r2SCAN with HSE06 band edges predicts that monoclinic scandium oxide (remark: only lower bounds) has a p-type pinning energy E_pin(p) − E_VBM of 0.97 eV and an n-type doping limit below the CBM of -0.31 eV.

r2SCAN+rVV10 with HSE06 band edges predicts that Ag on Cu's site in CuC2N3 in Cmcm (in equilibrium with the phases into which the crystal would decompose) has a formation energy (charge 0, Fermi level at VBM) of 0.50 eV and a formation energy (charge -1, Fermi level at VBM) of 4.45 eV.